First-principles data

orthorhombic Si₃Sn (Pmma, orthorhombic); DFT (LDA); heat of formation: 0.1 eV per atom
zinc-blende AlAs (F-43m), (110) surface, 8.1 Å film; hybrid DFT (HSE06); EA: 4.0 eV; vs experiment: AlAs (F-43m): electron affinity 3.5 eV (approximate value)
lanthanum (La), film, in (101̄0) orientation,, thickness ≈ 10 Å, Y substituted for the outermost La; DFT (PBEsol); density of states within about 0.2 eV of the Fermi energy: 2.022 states/eV per atom
triclinic Ge₄SiSn (P1, triclinic), Bi incorporated on the Sn sublattice (Bi_Sn), substituted fraction x = 1/6; DFT (r2SCAN) (remark: doubtful: it includes the strain energy of another functional's geometry); energy of substitution: 0.9 eV